Calculated properties

1. YOI (P4/nmm, tetragonal), isolated sheet, 1 layer: PBE0@PBE calculated E_g^dir 5.854 eV
2. β-Ga2O3 (C2/m, monoclinic): revPBE+D3(BJ) E_form -1.84 eV per atom [observed: formation enthalpy = -1080 kJ/mol (298 K)]
3. Sn2S3Se (P3m1, trigonal), Se-site Cl, 1 in 4: PBE+D3(BJ) a 3.712 angstrom, unit-cell edge length c 11.70 angstrom, mean distance between the dopant and its 3 nearest neighbours 2.759 angstrom, volume change per atom -0.083 %
4. Co2GaAs (001) surface (P2_1, monoclinic), 9.4 Å film: SevenNet-l3i5 (machine-learned potential) γ_surf 0.93 J/m²
5. HfZrN2 (P-1, triclinic), neutral N vacancy (next to 2 Hf and 4 Zr), 32-atom cell: DFT-PBE average outward relaxation of the first-neighbor shell around the defect 0.045 angstrom, maximum displacement of a host atom from its unrelaxed position 0.075 angstrom
6. corundum V2O3 (0001) surface, 9.5 Å film: DFT-PBEsol work function 3.31 eV [observed: V2O3 (R-3c): work function = 4.9 eV (photoemission spectroscopy)]
7. Li2ZrMoO6 (R-3, rhombohedral): DFT (LDA) E_form -2.82 eV per atom
8. SnSSe (P3m1), sheet, 2 layers: DFT (LDA) conduction band minimum below the vacuum level 5.68 eV
9. TiWAl6 (010) surface (C2/m, monoclinic), 3.8 Å film: DFT-PBE work function 4.30 eV
10. 1T-SnSe2 (P-3m1, trigonal), isolated sheet, 1 layer: PBE+D3(BJ) CBM effective mass 0.33 m0
11. AlRhCo2 (110) surface (Pmmm, orthorhombic), 8.4 Å film: DFT-PBEsol work function 4.91 eV
12. Zn2SSe (R3m), (11-20) surface, 5.8 Å film: DFT-PBEsol γ_surf 0.48 J/m²
13. MoRuAl4 (Cmmm), Pb substituting for Al (next to 9 Al, 2 Mo and 3 Ru), 1 in 24: RPBE (remark: doubtful: it includes the strain energy of another functional's geometry) ΔE_sub 1.97 eV
14. RuB2 (100) surface (Pmmn, orthorhombic), 8.5 Å film: DFT-PBE DOS within ~0.2 eV of E_F 0.292 states/eV per atom
15. CdInAlO4 (R3m, rhombohedral): RPBE orientationally averaged effective hole mass (harmonic average) 2.812 m0
16. Hf2TiC2O (I4/mmm), (110) surface, 4.5 Å film: WC (remark: doubtful: it includes the strain energy of another functional's geometry) γ_surf 1.80 J/m²